Computed values

Q: What does harmonic transition-state theory on r2SCAN+rVV10//rev-vdW-DF2 give for the reaction Ni(CO)4* → Ni(CO)3* + CO* on Ni-terminated δ-Ni2Si(100) (axes b < a < c) precovered with 22.9 Ni per nm² (1.05 nm² cell) (remark: the same calculation in rev-vdW-DF2 missed its lab check on clean surfaces' barriers; may include the slab's own magnetism; may be too fast, as any rise to the separated fragments isn't counted)?
A: The log10 of the reactive sticking probability at 300 °C is 0.0.

Q: What does harmonic transition-state theory on r2SCAN+rVV10//rev-vdW-DF2 give for the reaction Ti(CH3)Cl3* → TiCl3* + CH3* on Si-terminated C54-TiSi2(111) precovered with 5.9 I per nm² (periodic surface cell of 1.36 square nanometres) (remark: the same calculation in rev-vdW-DF2 missed its lab check on clean surfaces' barriers; the layer has a lower arrangement that the search missed; any barrier to entering the layer is left out; only an estimate, as no saddle converged; may be too fast, as any rise to the separated fragments isn't counted)?
A: The log10 of the reactive sticking coefficient at 300 °C, neglecting site blocking by the layer is -6.1.

Task: estimate the harmonic transition-state theory on r2SCAN+rVV10//rev-vdW-DF2 result for the loss of one H atom from adsorbed (CH3)2NNH2 to the Ir(111) surface, leaving CH3N(CH2)NH2* and H*, at a CH2CHCH2 precoverage of 2.9 per nm² (periodic surface cell of 1.03 square nanometres) (remark: the same calculation in rev-vdW-DF2 missed its lab check on clean surfaces' barriers; the layer rearranges into a higher form than its reference, and a lower one may exist; any barrier to entering the layer is left out; may be too fast, as any rise to the separated fragments isn't counted).
Answer: log10 of the reactive sticking coefficient at 300 °C, neglecting site blocking by the layer 0.0

Task: estimate the harmonic transition-state theory on RPBE//rev-vdW-DF2 result for SiH2I2* → SiH2I* + I* on Br-precovered, Si-terminated Mo3Si(110) (7.4 Br/nm²) (periodic surface cell of 1.35 square nanometres) (remark: the layer rearranges into a higher form than its reference, and a lower one may exist; any barrier to entering the layer is left out).
Answer: log10 of the reactive sticking coefficient at 300 °C, neglecting site blocking by the layer -33.0

Q: What does harmonic transition-state theory on RPBE//rev-vdW-DF2 give for the loss of one H atom from adsorbed N2H4 to the Mo(321) surface, leaving NH2NH* and H*, at a C6H6 precoverage of 1.2 per nm² (periodic surface cell of 1.67 square nanometres) (remark: any barrier to entering the layer is left out)?
A: The log10 of the reactive sticking coefficient at 300 °C, neglecting site blocking by the layer is -0.1.

Task: estimate the harmonic transition-state theory on r2SCAN+rVV10//rev-vdW-DF2 result for the reaction Rh(cod)(Cp)* → Rh(Cp)* + cod* on Rh(211) precovered with 1.1 (Cp) per nm² (1.78 nm² cell, cod: 1,5-cyclooctadiene) (remark: the same calculation in rev-vdW-DF2 missed its lab check on clean surfaces' barriers; DFT didn't follow the whole path; the slab's lower magnetic state isn't used; may be too fast, as any rise to the separated fragments isn't counted).
Answer: log10 of the reactive sticking coefficient at 300 °C, neglecting site blocking by the layer 0.0

Q: What does harmonic transition-state theory on RPBE//rev-vdW-DF2 give for the decomposition of surface-bound SiH3Cl to surface-bound SiH3 and Cl on Si-terminated PtSi(011) (b < a < c) bearing an Si precoverage of 15.8 per nm² (periodic surface cell of 1.58 square nanometres) (remark: the search may have missed a lower arrangement of the layer)?
A: The log10 of the reactive sticking probability at 300 °C is -9.9.

Q: What does harmonic transition-state theory on RPBE//rev-vdW-DF2 give for the loss of one O atom from adsorbed O3 to the Ru(0001) surface, leaving O2* and O*, at a PF3 precoverage of 2.9 per nm² (periodic surface cell of 1.02 square nanometres) (remark: no saddle was found on the path)?
A: The log10 of the reactive sticking coefficient at 300 °C, neglecting site blocking by the layer is -1.5.